Calculated properties

Q: What does r2SCAN+rVV10 give for SiTe3 (P21/c)?
A: The calculated band gap is 1.08 eV.

Task: estimate the optB86b-vdW result for Ga2GeTe3 (R3m, #160).
Answer: calculated band gap 0.00 eV

Task: estimate the HSE06 result for orthorhombic CrB.
Answer: calculated band gap 0.00 eV
Experimentally, CrB (Cmcm) has a band gap of 0 eV (orthorhombic, Bf type, metallic, no gap).

Q: What does r2SCAN give for La (P4_2/mnm, #136) (nonmagnetic calculation)?
A: The calculated band gap is 0.00 eV.
When La (phase not stated) is measured, the band gap is 0 eV (a metal, no gap).